First-principles data

1. gallium mononitride, complex formed by a Li substitutional on Ga and a Mn substitutional on Ga (Li<sub>Ga</sub>–Mn<sub>Ga</sub>), charge 0, spin 1, about Cs symmetry, nucleus: Ga with 4 N at 1.92 to 2.00 Å, 3.18 Å from the atom with the most spin, mean of 2 alike: PBEsol on HSE06 geometries (remark: the isotropic part lacks core polarization) isotropic hyperfine parameter a(⁶⁹Ga) 33.5 MHz, dipolar hyperfine coupling T(⁶⁹Ga) (A∥ = A<sub>iso</sub> + 2T) 3.02 MHz